## Ir(acac)(CO)2* → Ir(CH3C(O)CC(CH3)O)(CO)2* + H* on Ir(211) with 7.7 preadsorbed O atoms per nm², 1.82 nm² cell, acac: acetylacetonate
rev-vdW-DF2 results
remark: this method missed its lab check on clean surfaces' barriers; an adsorbed state may be short-lived; it may split as it lands
barrier height from the adsorbed reactant to the transition state: 1.18 eV

## Mo(cyclo-C(CHCH3)CHCHCHCH)* → Mo* + cyclo-C(CHCH3)CHCHCHCH* on Mo(110)
RPBE//rev-vdW-DF2 results
remark: an adsorbate's ring lies on the surface, and has nearly left its metal
barrier height from the adsorbed reactant to the transition state: 0.11 eV

## HCOOH* → COOH* + H* on Cp-precovered Ru(0001) (1.9 Cp/nm²), simulation cell of 1.59 nm² in the surface plane
rev-vdW-DF2 results
remark: this method missed its lab check on clean surfaces' barriers
barrier height from the adsorbed reactant to the transition state: 0.17 eV
activation barrier for the back reaction starting from separately adsorbed products: 1.06 eV

## reaction TaF5* → TaF4* + F* on Al-terminated Al3Ta(110) precovered with 2.9 C2H5 per nm², simulation cell of 1.4 nm² in the surface plane
RPBE//rev-vdW-DF2 results
barrier height from the adsorbed reactant to the transition state: 0.03 eV
activation barrier for the back reaction starting from separately adsorbed products: 0.23 eV
transition-state level on the energy profile, with the gas-phase reactant as zero: -0.62 eV
ΔETS relative to the clean surface (gas-phase reference for both): 0.19 eV

## reaction HCOOH* → HCO* + OH* on Rh(211) precovered with 1.7 hfac per nm², 1.78 nm² cell, hfac: hexafluoroacetylacetonate
rev-vdW-DF2 results
remark: this method missed its lab check on clean surfaces' barriers; the layer has a lower arrangement that the search missed; the search may have missed a lower arrangement of the layer
barrier height from the adsorbed reactant to the transition state: 0.79 eV
activation barrier for the back reaction starting from separately adsorbed products: 1.27 eV

## reaction Ni(acac)2* → Ni(CH3C(O)CHC(CH2)O)(acac)* + H* on Ni/Si-terminated NiSi(010) (axes b < a < c), acac: acetylacetonate
r2SCAN+rVV10//rev-vdW-DF2 results
remark: the same calculation in rev-vdW-DF2 missed its lab check; the barrier may be far too high, as the path may not begin at the reactant's lowest pose
barrier height from the adsorbed reactant to the transition state: 1.11 eV
transition-state level on the energy profile, with the gas-phase reactant as zero: -3.03 eV

## reaction Co(Cp)* → Co(cyclo[CCHCHCHCH])* + H* on Co/Si-terminated CoSi2(110)
rev-vdW-DF2 results
remark: this method missed its lab check
barrier height from the adsorbed reactant to the transition state: 1.02 eV

## the reaction cyclo[C(CH2CH3)CH2CH2CHCH]* → EtCpH* + H* on Al-terminated NiAl(100), EtCpH: 1-ethylcyclopentadiene
optB88-vdW//rev-vdW-DF2 results
remark: the same calculation in rev-vdW-DF2 missed its lab check; the barrier may be too low, as DFT didn't follow the whole path
barrier height from the adsorbed reactant to the transition state: 0.85 eV

## reaction Zr(CH3CH(CH2)CH3)CpCl2* → Zr(CH3C(CH2)CH3)CpCl2* + H* on Al-terminated D023-ZrAl3(110)
r2SCAN+rVV10//rev-vdW-DF2 results
remark: the same calculation in rev-vdW-DF2 missed its lab check; the barrier may be too low, as DFT didn't follow the whole path
barrier height from the adsorbed reactant to the transition state: 0.54 eV

## step CH2CCHCC* → CH2CCH* + C2* on the (001) surface of η2-CuAl (b < c < a) with Al/Cu termination
RPBE//rev-vdW-DF2 results
remark: the surface itself rearranges
barrier height from the adsorbed reactant to the transition state: 1.94 eV

## Al(iPr-amd)(CH3)* → Al(CH3)* + iPr-amd* on Al-terminated Ni2Al3(10-11), iPr-amd: N,N'-diisopropylacetamidinate
optB88-vdW//rev-vdW-DF2 results
remark: the same calculation in rev-vdW-DF2 missed its lab check; DFT didn't follow the whole path
barrier height from the adsorbed reactant to the transition state: 1.33 eV

## adsorbed PH2 → adsorbed PH + adsorbed H on θ-CuAl2(101) with Al/Cu termination
r2SCAN+rVV10//rev-vdW-DF2 results
remark: the same calculation in rev-vdW-DF2 missed its lab check
barrier height from the adsorbed reactant to the transition state: 0.67 eV

## CHCHC(CC)CC* → CCHC(CC)CC* + H* on Al/Ru-terminated RuAl(110)
RPBE//rev-vdW-DF2 results
barrier height from the adsorbed reactant to the transition state: 0.34 eV